Within r²SCAN, hexagonal LaTc₃Si₂ (P6/mmm) is found to have a formation energy of -0.4 eV per atom.
Within r²SCAN, cubic LiMgPdSb (F4̄3m) is found to have a formation energy of -0.6 eV per atom.
Within HSE06, CsAlF4 (P4/mmm) is found to have a formation energy of -3.5 eV per atom.
monoclinic Rb₃NiCl₅ (C2/m) was studied in r2SCAN+U, where its formation energy equals -1.8 eV per atom.
Within PBE, rhombohedral KMnI₄ (R3̄) is found to have a formation energy of -0.7 eV per atom.
NaThAu2Ge2 (P-3m1) was studied in PBE, where its formation energy equals -0.5 eV per atom.
triclinic V₂O₃F₃ (P1) was studied in r2SCAN+U, where its formation energy equals -2.7 eV per atom.
NiCoF6 (R-3) was studied in HSE06, where its formation energy equals -2.0 eV per atom.
Within r²SCAN, monoclinic VSbO₅ (C2/c) is found to have a formation energy of -2.0 eV per atom.
ZrTaN2 (Pnma) was studied in r²SCAN, where its formation energy equals -1.6 eV per atom.
Bi2ZnTiO6 (Cm) was studied in vdW-DF3-opt2, where its formation energy equals -2.0 eV per atom.
Within r²SCAN, orthorhombic TaRuIrSi (Cmc2₁) is found to have a formation energy of -0.7 eV per atom.
K2Sc2GeSe5 (R3m) was studied in r2SCAN+rVV10, where its formation energy equals -1.5 eV per atom.
Within r²SCAN, orthorhombic BaBiF₆ (Cmme) is found to have a formation energy of -3.0 eV per atom.
cubic AcNiO₃ (Pm3̄m) was studied in r²SCAN, where its formation energy equals -2.5 eV per atom.
rhombohedral ordered Cs₀.₅Rb₀.₅SrBr₃ (R32) was studied in r²SCAN, where its formation energy equals -2.3 eV per atom.
rhombohedral Sc₄Ir₅In (R3̄m) was studied in PBE, where its formation energy equals -0.9 eV per atom.
Within r²SCAN, trigonal RbBaTa₂S₆ (P3̄m1) is found to have a formation energy of -1.6 eV per atom.
Within r2SCAN+U, rhombohedral Mn₂TiTcO₆ (R3) is found to have a formation energy of -2.4 eV per atom.
Within r²SCAN, orthorhombic La₂ZrS₅ (Pbam) is found to have a formation energy of -2.3 eV per atom.
Within PBEsol, triclinic Rb₄Pb₃P₄S₁₅ (P1) is found to have a formation energy of -0.7 eV per atom.
Within r²SCAN, tetragonal ThMnCoGe₂ (I4/mmm) is found to have a formation energy of -0.5 eV per atom.
Within PBE, monoclinic Cu₄Be₃B₃S₁₀ (C2) is found to have a formation energy of -0.5 eV per atom.
Within r²SCAN, tetragonal Zr₂CoAuSn₂ (I4̄2d) is found to have a formation energy of -0.6 eV per atom.
La(OH)3·H2O (Cm) was studied in r2SCAN+rVV10, where its formation energy equals -1.8 eV per atom.
Within r²SCAN, orthorhombic CoB₂O₄ (Imm2) is found to have a formation energy of -2.2 eV per atom.
RbCo2O3(TeO3) (R3) was studied in r2SCAN+rVV10, where its formation energy equals -1.2 eV per atom.
Within r²SCAN, tetragonal KAg₂BaTe₄ (I4mm) is found to have a formation energy of -0.9 eV per atom.
Within r²SCAN, tetragonal NaAg₄F₅ (I4/m) is found to have a formation energy of -1.5 eV per atom.
Within r²SCAN, TcP4 (P-1) is found to have a formation energy of -0.5 eV per atom.
monoclinic Tl₄(SeO₃)(SeO₄) (Cm) was studied in r2SCAN+rVV10, where its formation energy equals -0.9 eV per atom.
Na3TlO2 (Pnma) was studied in r²SCAN, where its formation energy equals -1.2 eV per atom.